With HSE06-D3(BJ)//r²SCAN+rVV10 with a ωB97M-V cluster correction, we obtain for the reaction O-AlMe2* + glycol → O-AlMe(OCH2CH2OH)* + CH4 (co-reactant's ligand exchange; following O-H* + AlMe3 → O-AlMe2* + CH4; the grafted Al is bonded to one O and one OH of the surface) on α-cristobalite SiO$_{2}$(101) slab with 4.9 single Si–OH groups per square nanometer of surface (simulation cell of area 1.63 nm²) (remark: r2SCAN+rVV10 missed its lab check on barriers) an activation barrier (from the adsorbed state) of 0.90 eV, a transition-state energy (relative to the separated reactants) of -0.31 eV and a reverse barrier (from the adsorbed products) of 1.45 eV.